{"compound": "Zr", "space_group": "P6_3/mmc", "system": "Be_Zr at the (0001) I2 stacking fault", "method": "r²SCAN", "shortest interatomic distance from Be at the site adjacent to the fault plane (closest site) [Å]": 3.076, "Be nearest-neighbour distance far from the fault plane [Å]": 3.066, "relaxation volume far from the fault [Å^3]": -14.2}
{"compound": "additional beryllium atom in the amorphous InGaZnO4 matrix", "system": "in the +2 charge state, mean over the most stable site of each cell", "method": "r²SCAN", "remark": "this method missed its lab check; a learned potential made the glass", "d_min(Be–X), X = any neighbouring atom [Å]": 1.63}